DFT results

the aqueous cleavage of the Si-F bond of Si(SiH3)3-F (a cluster model of silicon after a halogen's etch) by acid hydrolysis with H3O⁺, 2 further explicit waters, etchant at 1 mol/L, direct path with no adduct by ωB97M-V/SMD//B3LYP-D4 (remark: this method missed its lab check; probably too high, as the hydronium must stay beside the bond) => electronic energy ΔE of the prereaction complex referenced to the free reactants -20.1 kJ/mol, apparent electronic barrier ΔE‡ from the separated reactants, Si-O forms, Si-F breaks and H transfer 26.4 kJ/mol, electronic energy of the product complex relative to the isolated reactants 13.8 kJ/mol
reaction of aqueous HF2⁻ with Si(SiH3)3-Br (a cluster model of Si after halogen etching) that breaks the Si-Br bond, with 4 extra explicit water molecules and 1 M etchant, via an associative route by ωB97M-V/SMD//B3LYP-D4 (remark: this method missed its lab check) => electronic energy ΔE of the prereaction complex referenced to the free reactants -39.9 kJ/mol, relative electronic energy of the adduct intermediate (separated reactants set to zero) -69.8 kJ/mol, electronic energy of the product complex relative to the isolated reactants -98.4 kJ/mol
cleavage of the Ge–Ge bond in the Ge cluster model Ge(OH)2F-GeH3 by aqueous HF2⁻, with 3 extra explicit water molecules and 1 M etchant, via an associative route by ωB97M-V/SMD//B3LYP-D4 (remark: this method missed its lab check) => electronic energy ΔE of the prereaction complex referenced to the free reactants -48.3 kJ/mol, electronic energy of INT1 (adduct) relative to the isolated reactants -60.4 kJ/mol, electronic energy of the second transition state relative to the separated reactants (Ge-F forms and 2 H transfers) -3.8 kJ/mol, E_elec rel. to isolated reactants (2nd intermediate, adduct) -46.3 kJ/mol, electronic energy of the third transition state relative to the separated reactants (Ge-Ge breaks) 68.9 kJ/mol, ΔE_elec of I3 relative to the reactant asymptote, bond broken and new group on the central atom 53.4 kJ/mol
aqueous-phase Si-O bond breaking of the silylated oxide or low-k film cluster model Si(OH)3-OSi(CH3)3 by H3PO4, with 3 extra explicit water molecules and 1 M etchant, via an associative route by ωB97M-V/SMD//B3LYP-D4 (remark: this method missed its lab check) => electronic energy ΔE of the prereaction complex referenced to the free reactants -58.4 kJ/mol, electronic energy of the first transition state (Si-O bond formation) relative to the separated reactants -16.8 kJ/mol, electronic energy of INT1 (adduct) relative to the isolated reactants -15.8 kJ/mol, electronic energy of the second transition state (hydrogen transfer) with respect to the isolated reactants -4.6 kJ/mol, E_elec rel. to isolated reactants (2nd intermediate, adduct) -31.9 kJ/mol, TS3 electronic energy (H transfer, vs. free reactants) 5.0 kJ/mol
F⁻ attack on the germanium model cluster GeH2(GeH3)-GeH3 with Ge–Ge bond rupture in aqueous solution, 1 further explicit water, etchant at 1 mol/L, direct path with no adduct by ωB97M-V/SMD//B3LYP-D4 (remark: this method missed its lab check; with so few waters the separated reactants lie too high, so the etchant seems too reactive) => electronic energy ΔE of the prereaction complex referenced to the free reactants -13.0 kJ/mol, electronic energy of the reaction intermediate (bond broken, new group bound to the centre) relative to the isolated reactants 61.3 kJ/mol, second-TS electronic energy referenced to the separated reactants, Ge-O forms and H transfer 95.8 kJ/mol, electronic energy of the product complex relative to the isolated reactants 11.6 kJ/mol
Si–O bond hydrolysis of Si(OH)3-OH in water, model with 4 extra explicit waters, reacting associatively in pure water by ωB97M-V/SMD//B3LYP-D4 (remark: this method missed its lab check) => electronic energy ΔE of the prereaction complex referenced to the free reactants -53.0 kJ/mol, electronic energy of TS1 (Si–O bond formation and H transfer) relative to the separated reactants 16.6 kJ/mol, electronic energy of INT1 (adduct) relative to the isolated reactants 14.7 kJ/mol, relative electronic energy of TS2 (2 H transfers, separated reactants as zero) 23.3 kJ/mol, E_elec rel. to isolated reactants (2nd intermediate, adduct) -10.7 kJ/mol, TS3 electronic energy (Si-O bond breaks, vs. free reactants) -6.3 kJ/mol
attack of two HF molecules in water that cleaves the Si–N bond of Si(CH3)2(NH2)-NHSiH3 (a molecular model of SiCN), explicit solvation by 3 extra waters, 1 molar etchant in preassociated form, associative channel by ωB97M-V/SMD//B3LYP-D4 (remark: this method missed its lab check) => electronic energy ΔE of the prereaction complex referenced to the free reactants -89.3 kJ/mol, electronic energy of TS1 (Si–F bond formation and H transfer) relative to the separated reactants -60.7 kJ/mol, electronic energy of INT1 (adduct) relative to the isolated reactants -111.3 kJ/mol, relative electronic energy of TS2 (2 H transfers, separated reactants as zero) -80.6 kJ/mol, E_elec rel. to isolated reactants (2nd intermediate, adduct) -115.7 kJ/mol, TS3 electronic energy (Si-N bond breaks, vs. free reactants) -91.6 kJ/mol
hydrolytic Si–H scission in Si(OH)3-H by H3O⁺ under acidic aqueous conditions, with 3 extra explicit water molecules and 1 M etchant, via an associative route by ωB97M-V/SMD//B3LYP-D4 (remark: this method missed its lab check; probably too high, as the hydronium must stay beside the bond) => electronic energy ΔE of the prereaction complex referenced to the free reactants -39.6 kJ/mol, electronic energy of TS1 (Si–O bond formation and H transfer) relative to the separated reactants 7.0 kJ/mol, electronic energy of INT1 (adduct) relative to the isolated reactants -8.3 kJ/mol, E_elec rel. to isolated reactants (2nd intermediate, adduct) 2.7 kJ/mol, electronic energy of the third transition state relative to the separated reactants (Si-H breaks and 2 H transfers) 63.3 kJ/mol
cleavage of the Al–O bond by H2O2 (O–O bond retained) in water for the Al(OH)F(H2O)-OAl(OH)2(H2O) cluster model of Al2O3, 3 additional explicit H₂O, etchant at 1 mol L⁻¹, path starting with binding of the new group at the metal center by ωB97M-V/SMD//B3LYP-D4 (remark: this method missed its lab check; includes the metal's uptake of water; the metal may hold too few waters; forms with a further bridge, which can be much lower, were left out) => electronic energy ΔE of the prereaction complex referenced to the free reactants -108.5 kJ/mol
reaction of aqueous OH⁻ and N(CH3)4⁺ with Si(SiH3)(OH)2-H that breaks its Si-H bond (a cluster representing silicon), explicit solvation by 3 extra waters, 1 molar etchant in preassociated form, associative channel by ωB97M-V/SMD//B3LYP-D4 (remark: this method missed its lab check) => electronic energy ΔE of the prereaction complex referenced to the free reactants -85.8 kJ/mol, relative electronic energy of the adduct intermediate (separated reactants set to zero) -71.3 kJ/mol, electronic energy change from the separated reactants to the second transition state, in which the Si–H bond is cleaved and H is transferred -38.2 kJ/mol, electronic energy of the product complex relative to the isolated reactants -148.8 kJ/mol
splitting of the silicon–hydrogen bond of Si(GeH3)3–H (a cluster mimicking SiGe) by the NH2O⁻ anion in water, with 3 extra explicit water molecules and 1 M etchant, via an associative route by ωB97M-V/SMD//B3LYP-D4 (remark: this method missed its lab check) => electronic energy ΔE of the prereaction complex referenced to the free reactants -30.4 kJ/mol, relative electronic energy of the adduct intermediate (separated reactants set to zero) -53.4 kJ/mol, electronic energy change from the separated reactants to the second transition state, in which the Si–H bond is cleaved and H is transferred 31.6 kJ/mol, electronic energy of the product complex relative to the isolated reactants -85.3 kJ/mol
aqueous oxidation of the Ge-Ge bond of GeH3-GeH3 (a cluster model of germanium) by peracetic acid with HF, 3 additional explicit water molecules, 1 M preassociated etchant, single-step oxidation by ωB97M-V/SMD//B3LYP-D4 (remark: this method missed its lab check) => electronic energy ΔE of the prereaction complex referenced to the free reactants -21.9 kJ/mol, electronic energy of the product complex relative to the isolated reactants -392.6 kJ/mol
H2O2 oxidation of the Si-Si bond in SiH3-SiH3, a cluster model of silicon, in water, microsolvated by 4 additional H2O, c(etchant) = 1 mol/L, oxidation in multiple steps by ωB97M-V/SMD//B3LYP-D4 (remark: this method missed its lab check) => electronic energy ΔE of the prereaction complex referenced to the free reactants -15.7 kJ/mol, ΔE_elec of TS1 (Si–O formation, 2 H transfers) vs. separated reactants 59.0 kJ/mol, intermediate (bond intact) ΔEel vs. infinitely separated reactants 55.1 kJ/mol, electronic energy of the second transition state relative to the separated reactants, Si-O forms, Si-Si breaks, O-O breaks and H transfer 85.4 kJ/mol, electronic energy of the product complex relative to the isolated reactants -526.0 kJ/mol
the aqueous cleavage of the Si-O bond of Si(CH3)2-O in the ring Si(CH3)2O(SiH2O) (a cluster model of a low-k organosilicate) by HF2⁻, 3 further explicit waters, etchant at 1 mol/L, associative path by ωB97M-V/SMD//B3LYP-D4 (remark: this method missed its lab check) => electronic energy ΔE of the prereaction complex referenced to the free reactants -26.4 kJ/mol, electronic energy of TS1 (Si–F bond formation and H transfer) relative to the separated reactants -24.8 kJ/mol, relative electronic energy of the adduct intermediate (separated reactants set to zero) -53.3 kJ/mol, electronic energy of the product complex relative to the isolated reactants -141.1 kJ/mol
aqueous-phase rupture of the Si–O linkage by HF in titanium silicate modeled as the cluster SiF3-OTi(OH)3, with 3 extra explicit water molecules and 1 M etchant, via an associative route by ωB97M-V/SMD//B3LYP-D4 (remark: this method missed its lab check; includes the metal's uptake of water; the metal may hold too few waters; forms with a further bridge, which can be much lower, were left out) => electronic energy ΔE of the prereaction complex referenced to the free reactants -77.9 kJ/mol, electronic energy of the first transition state (Si-F bond formation) relative to the separated reactants -65.1 kJ/mol, electronic energy of INT1 (adduct) relative to the isolated reactants -103.2 kJ/mol, relative electronic energy of TS2 (2 H transfers, separated reactants as zero) -55.4 kJ/mol, E_elec rel. to isolated reactants (2nd intermediate, adduct) -89.9 kJ/mol, TS3 electronic energy referenced to the free reactants (Si-O bond-forming step) -73.1 kJ/mol
the aqueous oxidation of the Si-Si bond of SiH(NH2)2-SiH3 (a cluster model of silicon-rich nitride) by peracetic acid, 3 further explicit waters, etchant at 1 mol/L, multistep oxidation by ωB97M-V/SMD//B3LYP-D4 (remark: this method missed its lab check) => electronic energy ΔE of the prereaction complex referenced to the free reactants -37.4 kJ/mol, electronic energy of the first transition state (Si-O bond formation) relative to the separated reactants -37.6 kJ/mol, relative electronic energy of the adduct intermediate (separated reactants set to zero) -85.5 kJ/mol, electronic energy of the second transition state relative to the separated reactants (2 Si-O bonds form, Si-Si breaks and O-O breaks) -56.5 kJ/mol, electronic energy of the product complex relative to the isolated reactants -670.5 kJ/mol
oxidative attack of HO2⁻ on the Si–Si bond of the Si(OH)3–SiH2F cluster model of Si in water, microsolvated by 3 additional H2O, c(etchant) = 1 mol/L, oxidation in multiple steps by ωB97M-V/SMD//B3LYP-D4 (remark: this method missed its lab check) => electronic energy ΔE of the prereaction complex referenced to the free reactants -91.6 kJ/mol, electronic energy of TS1 (Si–O bond formation and H transfer) relative to the separated reactants -71.0 kJ/mol, intermediate (bond intact) ΔEel vs. infinitely separated reactants -118.5 kJ/mol, electronic energy of the second transition state relative to the separated reactants (Si-O forms, Si-Si breaks, O-O breaks and 3 H transfers) -76.7 kJ/mol, electronic energy of the product complex relative to the isolated reactants -694.8 kJ/mol
the aqueous cleavage of the Ge-Ge bond of GeH(GeH3)2-GeH3 (a cluster model of germanium) by acid hydrolysis with H3O⁺, 3 further explicit waters, etchant at 1 mol/L, dissociative path by ωB97M-V/SMD//B3LYP-D4 (remark: this method missed its lab check) => electronic energy ΔE of the prereaction complex referenced to the free reactants -27.4 kJ/mol, electronic energy of the first transition state relative to the separated reactants (Ge-Ge breaks and H transfer) 144.3 kJ/mol, electronic energy of the intermediate relative to the separated reactants (with the bond broken and nothing in its place) 83.9 kJ/mol, electronic energy of the product complex relative to the isolated reactants -9.4 kJ/mol
SiF3–OSiH3 + H2O (aqueous Si–O cleavage, SiO2 cluster model), etchant at 1 mol/L, no additional explicit waters, associative path by ωB97M-V/SMD//B3LYP-D4 (remark: this method missed its lab check) => electronic energy ΔE of the prereaction complex referenced to the free reactants -16.8 kJ/mol, electronic energy of the first transition state (Si-O bond formation) relative to the separated reactants -10.3 kJ/mol, electronic energy of INT1 (adduct) relative to the isolated reactants -18.2 kJ/mol, electronic energy of the second transition state (hydrogen transfer) with respect to the isolated reactants 88.4 kJ/mol, E_elec rel. to isolated reactants (2nd intermediate, adduct) -0.6 kJ/mol, TS3 electronic energy (Si-O bond breaks, vs. free reactants) 6.6 kJ/mol
Si-Si bond of the SiGe cluster model SiF3-Si(GeH3)3 undergoing oxidation by peroxyacetic acid in aqueous solution, microsolvated by 3 additional H2O, c(etchant) = 1 mol/L, oxidation in multiple steps by ωB97M-V/SMD//B3LYP-D4 (remark: this method missed its lab check) => electronic energy ΔE of the prereaction complex referenced to the free reactants -34.7 kJ/mol, electronic energy of TS1 (Si–O bond formation and H transfer) relative to the separated reactants -20.5 kJ/mol, relative electronic energy of the adduct intermediate (separated reactants set to zero) -39.7 kJ/mol, electronic energy of the second transition state relative to the separated reactants, Si-O forms, Si-Si breaks, O-O breaks and H transfer -12.6 kJ/mol, electronic energy of the product complex relative to the isolated reactants -567.3 kJ/mol
wet-etch step in which aqueous H2PO4⁻ breaks the Si-O bond of the SiO2 cluster model Si(OSiH3)(OH)2-OH, with 3 extra explicit water molecules and 1 M etchant, via an associative route by ωB97M-V/SMD//B3LYP-D4 (remark: this method missed its lab check) => electronic energy ΔE of the prereaction complex referenced to the free reactants -60.2 kJ/mol, electronic energy of the first transition state (Si-O bond formation) relative to the separated reactants -29.0 kJ/mol, electronic energy of INT1 (adduct) relative to the isolated reactants -36.1 kJ/mol, electronic energy of the second transition state (hydrogen transfer) with respect to the isolated reactants -13.3 kJ/mol, E_elec rel. to isolated reactants (2nd intermediate, adduct) -32.0 kJ/mol, TS3 electronic energy (Si-O bond breaks, vs. free reactants) -23.7 kJ/mol
rupture of the Si–H bond in SiH2(OH)-H on reaction with F⁻ in aqueous medium, with 3 extra explicit water molecules and 1 M etchant, via an associative route by ωB97M-V/SMD//B3LYP-D4 (remark: this method missed its lab check) => electronic energy ΔE of the prereaction complex referenced to the free reactants -40.9 kJ/mol, electronic energy of the first transition state (Si-F bond formation) relative to the separated reactants -27.6 kJ/mol, electronic energy of INT1 (adduct) relative to the isolated reactants -35.1 kJ/mol, electronic energy ΔE of intermediate 2 (after bond scission, with a new group bound to the centre) referenced to the free reactants 28.2 kJ/mol, TS3 electronic energy (H transfer, vs. free reactants) 37.6 kJ/mol, electronic energy of the product complex relative to the isolated reactants -85.8 kJ/mol
cleavage of the Cd–S bond by HF in water for the Cd(OH)(H2O)2-SH cluster model of CdS, 3 additional explicit H₂O, etchant at 1 mol L⁻¹, path starting with binding of the new group at the metal center by ωB97M-V/SMD//B3LYP-D4 (remark: this method missed its lab check; includes the metal's uptake of water; the metal may hold too few waters) => electronic energy ΔE of the prereaction complex referenced to the free reactants -105.4 kJ/mol, electronic energy of the first transition state (Cd-F bond formation) relative to the separated reactants -99.1 kJ/mol, electronic energy of the intermediate (bond intact, new non-water ligand on the metal) relative to separated reactants -115.7 kJ/mol, electronic energy of the cadmium–sulfur bond cleavage transition state (TS2) referenced to the infinitely separated reactants -49.9 kJ/mol, electronic energy of the product complex relative to the isolated reactants -49.9 kJ/mol
HF/H3PO4 attack on the Si–O bond of Si(NH2)3–OSiH3 (SiON cluster model) in water, explicit solvation by 3 extra waters, 1 molar etchant in preassociated form, associative channel by ωB97M-V/SMD//B3LYP-D4 (remark: this method missed its lab check) => electronic energy ΔE of the prereaction complex referenced to the free reactants -69.0 kJ/mol, electronic energy of TS1 (Si–F bond formation and H transfer) relative to the separated reactants -66.9 kJ/mol, electronic energy of INT1 (adduct) relative to the isolated reactants -133.0 kJ/mol, electronic energy of the second transition state (hydrogen transfer) with respect to the isolated reactants -131.7 kJ/mol, E_elec rel. to isolated reactants (2nd intermediate, adduct) -169.8 kJ/mol, TS3 electronic energy (H transfer, vs. free reactants) -147.5 kJ/mol